Simulation summary

Within RPBE//rev-vdW-DF2, the reaction RuO(EtCp)* → Ru(EtCp)* + O* on Ru(0001) is found to have a reaction barrier measured from the adsorbed reactant of 0.11 eV.
Within RPBE//rev-vdW-DF2, CCN* dissociation into CN* and C* on Ir(211) is found to have a reaction barrier measured from the adsorbed reactant of 0.91 eV.
Within r2SCAN+rVV10//rev-vdW-DF2, dissociation of adsorbed N2 into 2 adsorbed N atoms on Mo(110) at a F precoverage of 10.7 nm⁻² (slab cell with a surface area of 1.12 nm²) (remark: the same calculation in rev-vdW-DF2 missed its lab check on clean surfaces' barriers; the layer rearranges into a higher form than its reference, and a lower one may exist; the layer has a lower arrangement that the search missed) is found to have a reaction barrier measured from the adsorbed reactant of 0.87 eV and an activation energy of the reverse reaction from the separately adsorbed products of 2.82 eV.
Within rev-vdW-DF2, formation of cyclo[CCCH2CHCHCHCH2CH]* and H* from cyclo[CCCH2CH2CHCHCH2CH]* on the Rh(211) facet (remark: this method missed its lab check) is found to have a reaction barrier measured from the adsorbed reactant of 0.66 eV.